Simulation summary

* rock-salt ScN (#225), +0.5% biaxial strain in the (001) plane: r2SCAN lowest optical phonon at the zone centre (negative if imaginary) 289.3 cm⁻¹
* TiNb2AlC2 (#194): HISS lowest optical phonon at the zone centre (negative if imaginary) 80.09 cm⁻¹
* LiZn5Ga4 (#166): PBEsol (remark: doubtful: it relaxed to a cell whose proportions differ from the given one's by over 8%) lowest optical phonon at the zone centre (negative if imaginary) 24.72 cm⁻¹
* Ca3NiO4 (#167): MACE-MPA-0 (machine-learned potential) lowest optical phonon at the zone centre (negative if imaginary) 45.72 cm⁻¹